Computed values

## Se vacancy with added Cl near the interface of amorphous HfO₂ on monolayer WSe₂, 1.6 Å into the monolayer WSe2 from interface 1
HSE06+D3(BJ) results
remark: one site in one model; shallow levels aren't counted; its depth differs with its charge
stable charge state with the Fermi level at the VBM of monolayer WSe₂: 1 e
thermodynamically stable charge state q at E_F = E_c of monolayer WSe₂: -2 e